DFT (r2SCAN) predicts that Mg on Si's site in 4H-SiC [P63mc] (4H polytype, charge 0, C3v symmetry, local vibrational mode: the 3rd highest of 3, mostly of atoms other than the defect's Mg, degenerate, in a phonon gap) has a share of the mode's kinetic energy (on a C 2.13 Å from the defect's Mg) of 0.58, a share of the mode's kinetic energy (on a nearby Si) of 0.06 and a share of the mode's kinetic energy (on the defect's Mg) of 0.03.
ωB97M-V/C-PCM//B3LYP-D4 gives scission of the Sn-O linkage in Sn(OH)₃-OSn(OH)₂CH₃, a cluster model for a tin-oxo photoresist, by the OH⁻ anion in water (explicit solvation by 3 extra waters, 1 molar etchant, hydrolytic mechanism) (remark: this method missed its lab check; the change with temperature is unreliable; the metal has fewer neighbors than in many solids, so may react far more easily than its film; the metal may hold too few waters; ωB97M-V's barriers on metals are below measured ones; forms with a further bridge, which can be much lower, were left out) a log10 of the Eyring rate per bond in s⁻¹ (80 °C, 1 mol/L of etchant) of 6.9.
PBEsol ΔSCF on r2SCAN+rVV10 geometries gives an Al atom (bonded to 3 Cl, and to O of the surface) of intact adsorbed AlCl3 on low-quartz SiO₂(0001), bare, siloxane-terminated (coverage = 0.70/nm2) (remark: its lab check passed, but had no case like this; its calibration, in a metal, may not carry over) a core-level Al 2p3/2 binding energy (from the vacuum level of the adsorbate-free surface, calibrated to one measured line) of 80.55 eV.
hybrid DFT (HSE06) gives the C_O–Si_Hf complex in ordered Hf₀.₅Zr₀.₅O₂ [Pc, monoclinic] (polar orthorhombic phase, Hf and Zr in alternate (001) planes, charge -1, spin 1/2, on the O site with 2 Hf and 2 Zr at a mean 2.19 Å, about C1 symmetry, nucleus: O with 2 Hf at 2.07 to 2.12 Å and 1 Zr at 2.14 Å, 4.39 Å from the atom with the most spin) (remark: this charge is never the stable one) a net p spin on the atom (in its PAW sphere) of 0.011 electrons.
DD-PBE0 on HSE06 geometries predicts that the N_O–V_Mg complex in magnesium oxide (charge -1, spin 1, about C2v symmetry, nucleus: O with 6 Mg at 2.08 to 2.14 Å, 2.93 Å from the atom with the most spin, mean of 2 alike) has an isotropic ¹⁷O hyperfine coupling a of -4.68 MHz, an axial ¹⁷O hyperfine coupling b (A∥ = a + 2b) of -3.80 MHz, a quadrupole coupling eQVzz/h of ¹⁷O of -0.87 MHz and a net spin on the atom (in its Voronoi cell) of 0.040 electrons.
harmonic transition-state theory on optB88-vdW//rev-vdW-DF2 predicts that the reaction Hf(NH3)CpCl3* → Hf(NH3)CpCl2* + Cl* on Hf/N-terminated HfN(100) (remark: the same calculation in rev-vdW-DF2 missed its lab check on barriers; an adsorbate's ring lies on the surface, and has nearly left its metal) has a log10 of the forward rate constant in s⁻¹ (200 °C) of 6.0, a log10 of the forward rate constant in s⁻¹ (300 °C) of 7.1 and a log10 of the forward rate constant in s⁻¹ (400 °C) of 7.8.
rev-vdW-DF2 gives the band of the bend of OH bonded to two Hf (the 2nd highest in wavenumber of 4 such; one mode per cell) at the reacting site after the step O-H* + MoO2Cl2 → O-MoO2Cl* + HCl on amorphous HfO2 with 6.7 OH per nm² (1.2 nm² cell) (remark: not checked against measurements; one small patch, and a learned potential made the glass; the product may have lower forms) an infrared intensity (per cell, field normal to the surface) of 3.6 km/mol.
DFT (LDA) predicts that Cd-doped layered hexagonal ZnS (50% of cation sites, layers held flat) (fully relaxed Zn₂₄Cd₂₄S₄₈ supercell, one special quasi-random structure) (remark: not checked against measurements) has an energy relative to the wurtzite phase of 271.1 meV per formula unit.
HSE06 on r2SCAN geometries predicts that an In atom (bonded to 6 O; to 7 O without the defect; 2.39 Å from the defect) at an O vacancy (charge +2; the missing O was bonded to 1 In and 2 Ga; nearest metals In at 2.4 Å, Ga at 2.4 Å, Zn at 2.7 Å, Zn at 2.8 Å and Zn at 3.0 Å) in amorphous In-Ga-Zn oxide (In:Ga:Zn = 1:2:1) (remark: such values missed their lab check, which had only other elements; a learned potential made the glass) has a quadrupole coupling C_Q of ¹¹⁵In of -198 MHz.
r2SCAN with HSE06 band edges predicts that interstitial W in MgZn3Se4 [P-43m] (an ordered alloy) (remark: a lower state may be missing; spin-orbit coupling matters here, and is left out; less sure for a partly filled d or f shell; an unsure finite-size correction; the host's gap may be too narrow) has a transition level above valence band (+3/+2) of 0.89 eV and a transition level below conduction band (+3/+2) of 1.75 eV.
DFT (PBEsol) gives the band of the Ru-O stretch of O bonded to four Ru (one mode per cell) at the reacting site after the step RuCp2 → Ru(C5H5)* + C5H5* on O/Ru(0001) at θ = 1/4 ML, hcp hollow sites, (2×2) (simulation cell of 1.0 nm²) (remark: not checked against measurements; the product may have lower forms) an infrared intensity (per cell, field normal to the surface) of 0.0 km/mol.
LDA on r2SCAN+rVV10 geometries gives a slab model of the orthorhombic Pca21 HfO₂ (100) surface (free-standing, 6 cation layers) (polar axis c, 1×2 cell, bare, doped with 1 Ta for Hf and 1 N for O per 51 Å² cell, dopants in the middle layers) (remark: not checked against measurements; the doped film is only metastable) a solution energy (taking up monoclinic TaON and giving off monoclinic HfO2) of 0.682 eV per Ta and a magnitude of the change on doping in the vacuum-level step of 0.04 eV.
LAK on r2SCAN geometries gives an H atom (neighbours Ga at 1.54 Å (which has 3 O), Ga at 1.94 Å (5 O); nearest O at 2.34 and 2.57 Å) at an O vacancy holding one H (charge 0; as H on metal; the missing O was bonded to 1 In and 2 Ga; nearest metals Ga at 1.7 Å, Ga at 1.9 Å, Ga at 3.0 Å, Ga at 3.2 Å and In at 3.3 Å) in amorphous In-Ga-O with In:Ga = 1:2 (remark: a learned potential made the glass; it may ionize in a larger cell; this form is never the stable one in HSE06) a net s spin on the atom (in its PAW sphere) of 0.001 electrons.
r2SCAN-D4/SMD//B3LYP-D4 predicts that the aqueous cleavage of the Ta-N bond of TaO(OH)2-NHTaO(OH)2 (a cluster model of the oxidised surface of a nitride of Ta) by OH⁻ (3 further explicit waters, etchant at 1 mol/L, hydrolysis) (remark: this method missed its lab check; the change with temperature is unreliable; the metal has fewer neighbors than in many solids, so may react far more easily than its film; the metal may hold too few waters; ωB97M-V's barriers on metals are below measured ones; forms with a further bridge, which can be much lower, were left out) has a log10 of the Eyring rate per bond in s⁻¹ (80 °C, 1 mol/L of etchant) of 7.3.
RPBE//r2SCAN+rVV10 gives the reaction Sn(CH3CN)* + CH3CN(g) → Sn(CH3CN)2* at a top Sn atom (originally bonded to 6 F) on SnF4(001) (1.65 nm² cell) (remark: not checked against measurements; a state may be metastable) a reaction energy of the ligand's uptake of 0.26 eV.
LAK with a full core hole on r2SCAN geometries gives an O atom (neighbours Ga at 1.85 Å (which has 3 O), Zn at 1.95 Å (4 O), In at 2.06 Å (6 O); 3.23 Å from the defect) at an O vacancy (charge 0; the missing O was bonded to 3 Ga; nearest metals Ga at 1.4 Å, Ga at 1.6 Å, Ga at 2.1 Å, Ga at 2.8 Å and Ga at 3.4 Å) in amorphous In-Ga-Zn oxide (In:Ga:Zn = 1:4:1) (remark: such values missed their lab check; a learned potential made the glass) a shift of the onset of the O K-edge absorption (relative to the same atom without the defect) of -0.48 eV and a shift of the centroid of the O K-edge absorption (relative to the same atom without the defect) of 0.21 eV.